LaPt4Cd (Cmmm) by r2SCAN meta-GGA -> volume per atom 19.5 Å³/atom
Cs3Au3Bi2 (R-3m) by r2SCAN meta-GGA -> volume per atom 38.7 Å³/atom